DFT results

We ran r2SCAN on CsC₆ [P6₃/mmc, hexagonal] and found that its Wulff shape elongation is 1, its flatness of the minimum-surface-energy crystal shape is 7.2, its Wulff area fraction of the main facet family is 80 %, its Wulff-averaged surface energy is 0.61 J m-2, its formation energy of a 5 nm nanoparticle is 0.046 eV per atom and its Wadell sphericity of the Wulff polyhedron is 0.52. When Sc4NbGe3 [I4/mcm] is calculated with LDA, the net magnetic moment μ is 0.0 Bohr magnetons per atom. We ran r2SCAN on LiCoV₄O₈ [F-43m, cubic] and found that its density is 4.65 g/cc, its E_compound − E_competing phases is 9 meV atom⁻¹, its cohesive energy of the solid is 5.85 eV per atom and its D(E_F) is 0.35 per eV per atom. We ran r2SCAN on Y₄GaTe₃ [P4₁22, tetragonal] and found that its average volume per atom is 29 Å³ per atom. When Ba₁₆LaCu₇NpTe₇O₄₈ [Cmmm, orthorhombic] is calculated with r2SCAN, the density is 6.83 g/cc, the E_compound − E_competing phases is 29 meV atom⁻¹, the cohesive energy of the solid is 4.92 eV per atom and the D(E_F) is 0.06 per eV per atom. When BaAc₂Te₄ [I-42d, tetragonal] is calculated with r2SCAN+rVV10, the E_f is -2.0 eV per atom. When CuInSi₄P₄ [P1, triclinic] is calculated with r2SCAN, the modulus of rigidity is 58 GPa and the Young's modulus E is 144 GPa. When ordered Zr₀.₇₅Ti₀.₂₅C [R-3m, rhombohedral] is calculated with r2SCAN, the E_f is -0.9 eV per atom.